Simulation summary

hexagonal Ta2Co3Al (P6_3/mmc), (10-10) surface; r2SCAN; surface energy per unit area 2.8 J m⁻²
monoclinic Sc2Zr3CoNi4Sn5 (C2), (2 2 1) surface; r2SCAN; surface energy per unit area 1.7 J m⁻²
orthorhombic LiSn2O3(OH)3 (Pnma), (1 0 2) surface; r²SCAN+rVV10; surface energy per unit area 1.1 J m⁻²
BeGaAlO4 (Imma), (013) surface; r2SCAN (remark: may be polar); surface energy per unit area 1.6 J m⁻²